Formula, Space group, Case, Theory, Remark, Solution energy (against bulk Mg) [eV]
ZrSi2, Cmcm, interstitial Mg atom (Mg_i), RPBE on r²SCAN geometries, not checked against measurements, 3.26